DFT results

[HSE12s] Tl2MoO2S2 [C2/c, no. 15] (remark: without LO-TO splitting): highest-frequency Γ mode without LO–TO splitting = 924 cm-1